Computed values

compound; symmetry; system; theory; remark; result
YTiN; P4/nmm, #129; -; PBEsol; -; lowest Γ-point phonon frequency excluding acoustic modes (imaginary reported as negative) 144.2 cm⁻¹
Ru2FePd5; I4/mmm, #139; -; r2SCAN; "not the ground state; doubtful"; lowest Γ-point phonon frequency excluding acoustic modes (imaginary reported as negative) 97.00 cm⁻¹
MnTe2; P-3m1; on the lattice of VTe2; LDA; -; lowest Γ-point phonon frequency excluding acoustic modes (imaginary reported as negative) 103.9 cm⁻¹
CdZnIn4O8; R3m, #160; +1.6% biaxial strain in the (0001) plane, other dimensions held; r2SCAN; -; lowest Γ-point phonon frequency excluding acoustic modes (imaginary reported as negative) 75.80 cm⁻¹
Pb2CdSnSe4; R-3m, #166; -; PBEsol; -; lowest Γ-point phonon frequency excluding acoustic modes (imaginary reported as negative) 41.43 cm⁻¹
InAl4P4Sb; R3m, #160; -1.5% uniaxial strain along [11-20]; PBEsol; -; lowest Γ-point phonon frequency excluding acoustic modes (imaginary reported as negative) 38.13 cm⁻¹
Ta4W; R-3m, #166; -1.5% uniaxial strain along [11-20]; PBEsol; -; lowest Γ-point phonon frequency excluding acoustic modes (imaginary reported as negative) 130.0 cm⁻¹
GaB2N2P; I-4m2, #119; +2.4% biaxial strain in the (001) plane, other dimensions held; PET-OMat-S (machine-learned potential); -; lowest Γ-point phonon frequency excluding acoustic modes (imaginary reported as negative) 191.3 cm⁻¹
SrMg2Bi2; I4/mmm, #139; -1% biaxial strain in the (001) plane; r2SCAN; -; lowest Γ-point phonon frequency excluding acoustic modes (imaginary reported as negative) 52.71 cm⁻¹
TiPt4Al3; I4/mmm, #139; on the lattice of TiRu4Al3; HSE06; -; lowest Γ-point phonon frequency excluding acoustic modes (imaginary reported as negative) 35.02 cm⁻¹
BaOsAsO6; P312, #149; -; r2SCAN; not the ground state; lowest Γ-point phonon frequency excluding acoustic modes (imaginary reported as negative) 90.28 cm⁻¹
TiCoIrSn; I-4m2, #119; -; SevenNet-0 (machine-learned potential); doubtful: it relaxed to a cell whose proportions differ from the given one's by over 8%; lowest Γ-point phonon frequency excluding acoustic modes (imaginary reported as negative) 37.67 cm⁻¹
Br2ICl; C2/m, #12; +1.5% biaxial strain in the (001) plane; HSE06+D3; -; lowest Γ-point phonon frequency excluding acoustic modes (imaginary reported as negative) -83.12 cm⁻¹
β-diniobium nitride; -; -; PET-MAD-S 1.6 (machine-learned potential); -; lowest Γ-point phonon frequency excluding acoustic modes (imaginary reported as negative) 112.9 cm⁻¹
K4H2ClBr; P2/m, #10; -; PET-OMat-S (machine-learned potential); -; lowest Γ-point phonon frequency excluding acoustic modes (imaginary reported as negative) 54.94 cm⁻¹
Ba2AgCuAs2; P-6m2, #187; -; r2SCAN; -; lowest Γ-point phonon frequency excluding acoustic modes (imaginary reported as negative) 68.64 cm⁻¹
Mg4Rh3Ir; R-3m, #166; -; PET-OMat-S (machine-learned potential); -; lowest Γ-point phonon frequency excluding acoustic modes (imaginary reported as negative) 81.85 cm⁻¹
YAlCO; P63mc, #186; -; HSE06; -; lowest Γ-point phonon frequency excluding acoustic modes (imaginary reported as negative) 106.9 cm⁻¹
chalcopyrite zinc tin arsenide; I-42d, #122; -2.4% uniaxial strain along [001], other dimensions held; PBEsol; -; lowest Γ-point phonon frequency excluding acoustic modes (imaginary reported as negative) 55.41 cm⁻¹
GaAl3N3Bi; P3m1; -; rVV10; -; lowest Γ-point phonon frequency excluding acoustic modes (imaginary reported as negative) 32.16 cm⁻¹
ZnIn2Se4 (zinc indium selenide); P-42m, #111; +1% biaxial strain in the (001) plane; r2SCAN; -; lowest Γ-point phonon frequency excluding acoustic modes (imaginary reported as negative) 55.88 cm⁻¹
Sb2SO6; C2/c, #15; -0.75% biaxial strain in the (010) plane; r2SCAN; -; "lowest Γ-point phonon frequency excluding acoustic modes (imaginary reported as negative) 46.68 cm⁻¹; mean clamped-ion dielectric constant 3.922; isotropically averaged refractive index n(λ → ∞) 1.980"
InPO4 (indium phosphate); Cmmm, #65; +5.4% shear strain between [010] and [100]; r2SCAN; doubtful: two programs disagree under PBEsol; lowest Γ-point phonon frequency excluding acoustic modes (imaginary reported as negative) -137.5 cm⁻¹
Mg3RhAl3Si2; P-62m, #189; -; PET-OMat-S (machine-learned potential); -; lowest Γ-point phonon frequency excluding acoustic modes (imaginary reported as negative) 161.3 cm⁻¹
Cd2Zn3S3Se2; Imm2, #44; +3% biaxial strain in the (010) plane; r2SCAN; -; "lowest Γ-point phonon frequency excluding acoustic modes (imaginary reported as negative) 43.95 cm⁻¹; mean clamped-ion dielectric constant 5.965; isotropically averaged refractive index n(λ → ∞) 2.442"
Y10PN; P2/m, #10; +2% biaxial strain in the (001) plane; PBEsol; -; lowest Γ-point phonon frequency excluding acoustic modes (imaginary reported as negative) 34.80 cm⁻¹
HfPt; Pmma, #51; -; PBEsol; -; lowest Γ-point phonon frequency excluding acoustic modes (imaginary reported as negative) 50.87 cm⁻¹
Si2Ge3C; Imm2, #44; at 10 GPa; PBEsol; -; lowest Γ-point phonon frequency excluding acoustic modes (imaginary reported as negative) 65.10 cm⁻¹
Ag2HgPbTe4; I-42m; -; PBEsol; -; lowest Γ-point phonon frequency excluding acoustic modes (imaginary reported as negative) 25.78 cm⁻¹
BeZn4SSe4; R3m; -; r2SCAN; -; lowest Γ-point phonon frequency excluding acoustic modes (imaginary reported as negative) 41.24 cm⁻¹
SnSTe; I212121, #24; -3% uniaxial strain along [100], other dimensions held; PBEsol; -; lowest Γ-point phonon frequency excluding acoustic modes (imaginary reported as negative) -32.94 cm⁻¹
MoPAs; Cmc21, #36; -; PBEsol; -; lowest Γ-point phonon frequency excluding acoustic modes (imaginary reported as negative) 146.4 cm⁻¹